Simulation summary

[LAK ΔSCF on r2SCAN geometries] amorphous mixed oxide of indium, gallium and zinc in the atomic proportions 3:1:1, metal atom (of those within 4 Å) whose 1s level changes most at an O vacancy (charge +2) (remark: not checked against measurements; a learned potential made the glass; some sites include a lasting rearrangement of the glass): site-to-site variation (1σ) in the Zn 2p core-level shift across the 5 sites where the atom in question is Zn = 0.22 eV
[harmonic transition-state theory on rev-vdW-DF2] CH3OH* + F* → CH3O* + HF* on Ru(0001) (remark: this method missed its lab check on barriers; a lower minimum lies just before the saddle): log10 of the forward rate constant in site⁻¹ s⁻¹ at 200 °C and unit coverages = 11.4, log10 of the forward rate constant in site⁻¹ s⁻¹ at 300 °C and unit coverages = 11.7, log10 of the forward rate constant in site⁻¹ s⁻¹ at 400 °C and unit coverages = 11.9
[ωB97M-V//ωB97X-D3(BJ)] gaseous Mo(vinyl)F5, name: pentafluoro(vinyl)molybdenum: Mo 4d character of the excess-electron orbital in the relaxed anion = 64 %, F 2p character of the excess-electron orbital in the relaxed anion = 22 %, C 2p character of the excess-electron orbital in the relaxed anion = 10 %, excess-electron orbital weight outside the occupied free-atom shells (relaxed anion) = 5 %, excess-electron orbital RMS radius (optimised anion) = 1.5 angstrom
[r2SCAN on HSE06 geometries] beta-gallium sesquioxide, vacant Ga site, charge 0, spin 1/2, on the Ga site with 4 O at a mean 1.84 Å, about C1 symmetry, nucleus: O with 1 O at 1.31 Å and 1 Ga at 1.99 Å, 1.31 Å from the atom with the most spin (remark: this charge is never the stable one): nuclear quadrupole coupling constant of ¹⁷O = -13.7 MHz, site spin magnetisation (Voronoi-cell integration) = 0.376 electrons